Calculated properties

The N–C complex (N_Si–C_Si) in diamond cubic elemental silicon (charge -1, C3v symmetry, local vibrational mode: the highest of 2, 2-fold degenerate) was studied in PBEsol at r2SCAN's lattice, where its harmonic frequency calculated in the 64-atom host supercell with one k-point equals 785 cm^-1.

Within PBEsol, the band of the O-H stretch of OH bonded to Si (the lower in wavenumber of 2 such; one mode per cell) at the reacting site after the step O-Hf(C5H5)(NMe2)2* → O-HfH(C5H5)(NMe2)* + MeN=CH2 (earlier: HfCp(NMe2)3 binds at O-H and loses NMe2 as HNMe2) on hydroxylated α-cristobalite SiO2(101) (single silanols, 4.9 OH/nm²) (in-plane cell area of 1.6 nm²) (remark: such values missed their lab check in r2SCAN+rVV10; the product may have lower forms) is found to have an ω_harm of 3248 cm^-1.

Within r2SCAN+rVV10, the band of the symmetric N-H stretch of hydrogen-bonded NH2 bonded to Hf and Si (one mode per cell) at the reacting site after the step N-H* + Hf(OMe)4 → N-Hf(OMe)3* + MeOH on β-Si3N4(0001) functionalized with NH2 at 6.0/nm² and NH at 6.0/nm² (in-plane cell area of 1.5 nm²) (remark: such values missed their lab check in r2SCAN+rVV10; the product may have lower forms) is found to have an ω_harm of 3401 cm^-1 and a harmonic vibrational frequency upon H-to-D isotopic substitution of 2462 cm^-1.

Within PBEsol at r2SCAN's lattice, substitutional N on the O site in m-hafnium(IV) oxide (charge +4, at a 3-fold site of O, C1 symmetry, local vibrational mode: the 2nd highest of 2, an asymmetric O-N-O stretch) (remark: its lab check passed, but had no case like this) is found to have a harmonic vibrational wavenumber of 941 cm^-1.